* WSnS4 in No. 8, 2D sheet, 3 layers: r2SCAN+rVV10 ⟨d_NN⟩ 2.440 Å, thickness d from the bottommost to the topmost atom 15.13 Å, average spacing between adjacent layers 5.986 Å
* ordered Mg0.125Zn0.875S0.625Se0.375 in No. 8, v_S^× defect (site 5 of 5), 32-atom cell: r2SCAN meta-GGA average outward movement of the atoms coordinating the defect site -0.258 Å, maximum host-atom displacement 0.536 Å
* MgAl2B6(10-10) in No. 191, 4.5 Å film: MS-B86bl work function 4.85 eV
* Y3Ru2Ge4 in C2/m: PET-MAD-S 1.6 (machine-learned potential) E_f -0.84 eV atom⁻¹
* BaMgAg(100) in No. 139, 11.8 Å film: DFT (PBEsol) theoretical bandgap energy 0.00 eV
* Sc3As2S in Immm, (010) surface, 10.7 Å film: HSE03 theoretical bandgap energy 0.00 eV
* aluminum orthoniobate (AlNbO4) in No. 15, H_i^× defect, 24-atom cell, from the pure elements: DFT (PBEsol) E_form 0.81 eV
* ordered Cd0.75Hg0.25Te in No. 25, Zn_Cd defect (site 2 of 2), 1 in 12: r2SCANh theoretical width of the largest electronic gap close to E_F 1.262 eV, theoretical ε(lowest unoccupied) − ε(highest occupied) 1.262 eV [observed: Cd0.75Hg0.25Te (alloy, F-43m): optical gap 1.15 eV (film, electrodeposited as x = 0.72, annealed at 300 C with Hg loss, optical absorption)]
* CrPt2Pd in No. 123: DFT (PBEsol) a-axis length 3.853 Å, length of lattice vector c 3.846 Å
* TiNbPdZn in No. 99: DFT (PBEsol) DOS within ~0.2 eV of E_F 0.853 states/eV per atom, mean carrier speed at the Fermi energy 2.493 10⁵ m/s, Voigt–Reuss–Hill shear modulus 44.86 GPa, E_VRH 123.1 GPa, C11 241.0 GPa, C12 107.6 GPa
* CaBi2O4(001) in No. 12, 18.3 Å film: r2SCAN+rVV10 CBM depth below vacuum 3.56 eV
* VSnS4 in No. 31: DFT-LDA (remark: doubtful: it includes the strain energy of another functional's geometry) E_f -0.67 eV atom⁻¹
* Fe5Al8 in No. 217, Zn_Fe defect (13-fold site), 1 in 10: MS1 (remark: doubtful: it includes the strain energy of another functional's geometry) substitution energy 0.62 eV
* Pd4Cu3As in I4/mmm, neutral Pd-on-As antisite, 32-atom cell, from the pure elements: DFT (PBEsol) E_form 0.41 eV
* ZrCu2Ga in No. 225: SevenNet-0 (machine-learned potential) C11 118.8 GPa, C12 135.5 GPa, C44 0.46 GPa
* WC-type tantalum(III) nitride: DFT (PBEsol) DOS within ~0.4 eV of E_F 0.068 states/eV per atom
* Mg4Pd5Bi4 in No. 160: r2SCAN+SOC (remark: doubtful: it includes the strain energy of another functional's geometry) E_f -0.45 eV atom⁻¹
* PdFe5Pt in No. 8: PBEsol+DMFT theoretical bandgap energy 0.00 eV
* AuSn(110) in No. 123, 4.9 Å film: WC (remark: doubtful: it includes the strain energy of another functional's geometry) surface energy 0.52 J m⁻²
* Ca3CuN2S in No. 123: HISS DOS within ~0.4 eV of E_F 0.188 states/eV per atom, spin polarization ratio near the Fermi energy -100 %, maximum site-projected spin moment 0.396 Bohr magnetons
* ZrMn6GaGe5 in No. 187, Si_Ge defect (site 4 of 4), 1 in 15: DFT (PBEsol) DOS within ~0.4 eV of E_F 0.633 states/eV per atom, spin polarization ratio near the Fermi energy 25.32 %, net spin magnetisation per cell 33.8 Bohr magnetons, maximum site-projected spin moment 2.025 Bohr magnetons
* FeCo3Pd3 in No. 44: PBEsol+DMFT maximum long-time d-shell magnetic moment in the paramagnetic phase 2.595 Bohr magnetons, largest instantaneous d-shell magnetic moment 2.816 Bohr magnetons
* Ga2AlAsSb2 in No. 21: HSE06 hybrid DFT E_f -0.33 eV atom⁻¹
* theta-Al2Cu, Mg_Cu defect, 25% Mg: DFT (PBEsol) DOS within ~0.4 eV of E_F 0.315 states/eV per atom